Simulation summary

adsorbate-free NiO(100), reaction Ni(acac)* + Hacac(g) → Ni(acac)2* + H* (on O) at a top Ni atom (originally bonded to 5 O), lateral cell area of 1.38 nm² | r2SCAN+rVV10 (remark: not checked against measurements; crowded by its periodic images) | ligand uptake energy (negative = exothermic): -1.50 eV
CrSi2-type TaGe2, DFT-r2SCAN optimised crystal structure | HSE06 | ρ₀λ product along a (constant mean free path approximation): 16.3 ×10⁻¹⁶ Ω m² | c-axis ρ₀λ figure of merit in the constant-mean-free-path approximation: 20.0 ×10⁻¹⁶ Ω m² | resistivity times electron mean free path (same λ for all states, from the directional mean of the conductivity): 17.4 ×10⁻¹⁶ Ω m²
transition state of the gas-phase reaction Hf(N(CH3)2)3Cp + cyclo[NHSiH2NHSiH2] → Hf(cyclo[NSiH2NHSiH2])(N(CH3)2)2Cp + HN(CH3)2, singlet path; second reactant: a molecular model of a silazane ring of two Si; surface modeled: silicon nitride | ωB97X-D3(BJ) | imaginary frequency ν‡ (absolute value): 886 cm⁻¹ | length of the extra hafnium-hydrogen bond connecting the two reaction partners: 2.29 angstrom | Mayer bond order of the additional Hf–H bond between the two reactants: 0.13 | sum of Hirshfeld atomic charges Σq over the fragment from reactant 1: 0.09 e
a-SiO2 with a surface OH coverage of 4.1 per nm², reaction [C5H9O2]* + Mo(CO)6 → [C5H9O2]Mo(CO)5* + CO at a full inhibitor layer of pivalic acid (bound by tBuCOOH + OH* → C5H9O2* + H2O; 2.8 per nm²), 1.45 nm² slab cell, gas phase at 10 Pa | transition-state theory on rev-vdW-DF2//r2SCAN+rVV10 (remark: not checked against measurements; one patch of a glass that a learned potential made; the slab has a lower form; with estimated vibrations) | log10(r_net / s⁻¹) per site at 150 °C, competing reactions neglected: -12.6 | log10(r_net / s⁻¹) per site at 250 °C, competing reactions neglected: -10.1 | log10(r_net / s⁻¹) per site at 350 °C, competing reactions neglected: -8.5
Ni, Fe substitutional | RPBE (remark: this method missed its lab check) | ΔE_f at a hydrostatic volume change ΔV/V_0 = -1.5%: 16 meV | ΔE_f at a hydrostatic volume change ΔV/V_0 = +1.5%: -15 meV | strain-induced change in formation energy, (111) biaxial strain of -2%: 32 meV | strain-induced change in formation energy, (111) biaxial strain of +2%: -25 meV | change in defect formation energy at -1% strain under uniaxial stress along [100]: 3 meV | change in defect formation energy at +1% strain under uniaxial stress along [100]: -3 meV
hydroxylated (111) surface of bixbyite-type In2O3 with a bridging OH coverage of 3.4 nm⁻², surface In atom (bonded to 5 O; 1.5 Å below the adsorbate-free surface's top heavy atom) beside the adsorbed product of the step O-H* + Hf(NMe2)4 → O-Hf(NMe2)3* + HNMe2, coverage 0.56 × 10¹⁴ cm⁻² | HSE06 ΔSCF on r2SCAN+rVV10 geometries (remark: its lab check passed, but had no case like this; the product may have lower forms; less sure, as electrons probably drifted into a level that the hole pulls down) | In 3d5/2 binding energy shift relative to the substrate peak: 0.55 eV
bare ruthenium(0001), reaction [C5H9O2]* + HfCl4 → Cl* + [C5H9O2]HfCl3* at a full inhibitor layer of pivalic acid (bound by tBuCOOH → C5H9O2* + ½ H2; 3.8 per nm²), lateral cell area: 1.57 nm² | r2SCAN+rVV10 | interatomic distance between the reacting hafnium and oxygen atoms at the transition state: 1.98 angstrom | interatomic distance between the reacting hafnium and chlorine atoms at the transition state: 3.00 angstrom | interatomic distance between the reacting chlorine and ruthenium atoms at the transition state: 2.71 angstrom
a-In-Zn-O (cation ratio In:Zn = 1:3), O atom (bonded to 2 In and 1 Zn; to 2 In and 2 Zn without the defect; 2.23 Å from the defect) at an O vacancy (charge +2; the missing O was bonded to 2 In and 2 Zn; nearest metals Zn at 1.8 Å, Zn at 2.4 Å, In at 2.6 Å, Zn at 2.6 Å and In at 2.7 Å) | LAK on r2SCAN geometries (remark: such values missed their lab check; a learned potential made the glass) | ¹⁷O C_Q: 3.85 MHz
zinc-blende GaAs (F-43m), H migration by the interstitial mechanism, path: the lowest for long-range travel, charge +1 | r2SCAN (remark: this method missed its lab check) | lowest principal value of the migration dipole tensor, P_saddle − ⟨P_ground⟩ with the ground state averaged over its orientations (positive when it dilates the lattice): -5.6 eV | middle principal value of the elastic dipole difference between the transition state and the orientational average of the ground state, positive for expansion: -1.5 eV | largest principal value of the saddle-point elastic dipole tensor relative to the orientationally averaged ground-state dipole tensor (positive for lattice expansion): -1.4 eV
amorphous HfO2 surface at a coverage of 6.7 OH per nm², surface Hf atom (bonded to 6 O, and to O of the adsorbate; 3.0 Å below the adsorbate-free surface's top heavy atom) beside intact adsorbed H2O, coverage 0.84 × 10¹⁴ cm⁻² | PBEsol ΔSCF on r2SCAN+rVV10 geometries (remark: its lab check passed, but had no case like this; one small patch, and a learned potential made the glass; less sure for a transition metal in a compound) | Hf 4f7/2 binding energy shift relative to the substrate peak: 0.34 eV
N_O defect in a-Ga-Zn-O (Ga/Zn = 1/5), on O site, pre-defect bond distances to Ga/Zn/Zn = 1.81/1.86/1.92 Å | HSE06 (relaxed in HSE06) (remark: a learned potential made the glass; not checked against measurements, and a related check on crystals missed; one site in one model) | (1-/0) level's depth below the conduction band minimum: 0.63 eV | (1-/0) level relative to the valence band maximum: 1.94 eV
non-crystalline In–Ga–Zn oxide with [In]:[Ga]:[Zn] = 1:2:1, In atom (with a share of the trapped electrons; neighbours O at 2.09, 2.10, 2.17 and 2.62 Å; nearest metal In at 2.73 Å; 3.89 Å from the defect) at an O vacancy holding one H (charge -1; as H on metal; the missing O was bonded to 1 Ga and 3 Zn; nearest metals Zn at 1.7 Å, Zn at 1.8 Å, Zn at 2.3 Å, Ga at 2.8 Å and In at 3.5 Å) | r2SCAN (remark: not checked against measurements; a learned potential made the glass; metals trap two of the electrons, and in HSE06 such forms are almost never as stable as charge +1; without the cell's charged background, about 0.2 eV higher per unit of positive charge; with the core hole its sign may differ) | initial-state indium 1s core-electron binding energy minus its mean value in the film without defects: 0.11 eV | initial-state indium 1s core-electron binding energy minus that of the same atom without the defect: 0.00 eV
a-Al2O3 with a surface OH coverage of 7.2 per nm², reaction Mo(CO)6 → Mo(CO)5* + CO at a full inhibitor layer of benzenethiol (bound by PhSH + OH* → C6H5S* + H2O; 2.7 per nm²), 1.11 nm² slab cell, gas phase at 10 Pa | transition-state theory on optB88-vdW//r2SCAN+rVV10 (remark: not checked against measurements; an unconfirmed saddle; one patch of a glass that a learned potential made; the slab has a lower form; with estimated vibrations) | log10(r_net / s⁻¹) per site at 150 °C, competing reactions neglected: -20.5 | log10(r_net / s⁻¹) per site at 250 °C, competing reactions neglected: -16.6 | log10(r_net / s⁻¹) per site at 350 °C, competing reactions neglected: -14.0
the reaction Al(N(CH3)2)2* + IrCl(CO)3* → Al(N(CH3)2)2Cl* + Ir(CO)3* on Al/Ir-terminated IrAl(110) | harmonic transition-state theory on rev-vdW-DF2 (remark: this method missed its lab check on barriers; a lower path, on which other bonds change too, may exist; only an estimate, as no saddle converged) | log10 of the forward rate constant in site⁻¹ s⁻¹ at 200 °C and unit coverages: 8.6 | log10 of the forward rate constant in site⁻¹ s⁻¹ at 300 °C and unit coverages: 9.6 | log10 of the forward rate constant in site⁻¹ s⁻¹ at 400 °C and unit coverages: 10.2 | log10 k_b (s⁻¹ per site, unit coverages) at 300 °C: 2.2
free pair of neutral lithium and sulfur atoms, collision treated classically, repulsive wall only, lowest state found, as a function of relative translational energy | scalar-relativistic CCSD(T) (remark: not checked against measurements) | σ_m at 100 eV: 1.39 Å² | σ_m at 300 eV: 0.672 Å²
amorphous In-Ga-Zn oxide (In:Ga:Zn = 3:1:1), H atom (of a hydroxyl; nearest O at 0.970 and 2.98 Å; its O has In at 2.20 Å (which has 6 O), In at 2.24 Å (6 O)) at interstitial H (charge -1; as a hydroxyl; nearest metals In at 2.6 Å, In at 2.6 Å, In at 3.2 Å, Ga at 3.3 Å and Zn at 3.7 Å) | HSE06 on r2SCAN geometries (remark: such values missed their lab check, which had only other elements; a learned potential made the glass; metals trap two of the electrons, and in HSE06 such forms are almost never as stable as charge +1) | quadrupolar coupling C_Q(²H): 0.297 MHz | electric-field-gradient (EFG) asymmetry η: 0.07